Simulation summary

| Crystal | System | Method | Remark | Result |
|---|---|---|---|---|
| Co grown on Co(0001) by thermal ALD from Co(EtCp)2 and CH<sub>3</sub>CH(CH<sub>3</sub>)OH | doses: 10 Pa for 2 s then 100 Pa for 10 s, with 5 s purges | a mean-field microkinetic model on RPBE//rev-vdW-DF2 (worse than guessing on published processes) | this model missed its lab check; the model has no sink for the precursor's carbon, so any that stays limits growth; saturation is unsure, as dense layers rebuild the surface; no growth of Co; that may be false, as this functional puts deposition too far uphill | net Co growth per cycle at 100 °C 0.00 atoms/nm²; net Co growth per cycle at 200 °C 0.00 atoms/nm²; net Co growth per cycle at 300 °C 0.00 atoms/nm²; net Co growth per cycle at 400 °C 0.00 atoms/nm² |
| thermal ALD process for CoSi<sub>2</sub> with Co(CH<sub>2</sub>CHCH<sub>2</sub>)(CO)<sub>3</sub> as the first precursor and SiH<sub>3</sub>N(CH<sub>3</sub>)<sub>2</sub> as the second reactant on Co- and Si-co-terminated CoSi<sub>2</sub>(110) | doses: 10 Pa for 2 s then 100 Pa for 10 s, with 5 s purges | a mean-field microkinetic model on optB88-vdW//rev-vdW-DF2 (worse than guessing on published processes) | this model missed its lab check; the model has no sink for the precursor's carbon, so any that stays limits growth; no growth of CoSi2, with solid C favoured; that may be false, as this functional puts deposition too far uphill; not yet steady | net Co growth per cycle at 400 °C 0.026 atoms/nm²; net Si growth per cycle at 400 °C 0.053 atoms/nm² |